Simulation summary

| Crystal | Symmetry | Theory | Density of states within about 0.4 eV of the Fermi energy [states/eV per atom] | Hill-averaged shear modulus G_H [GPa] | Young's modulus (Voigt–Reuss–Hill average) [GPa] | Elastic stiffness constant C11 [GPa] | Elastic stiffness constant C12 [GPa] | Elastic stiffness constant C13 [GPa] |
|---|---|---|---|---|---|---|---|---|
| Nb₅Ta₅C₂N₃ | P3m1, trigonal | DFT (PBEsol) | 0.383 | 128.7 | 331.8 | 457.8 | 145.3 | 175.6 |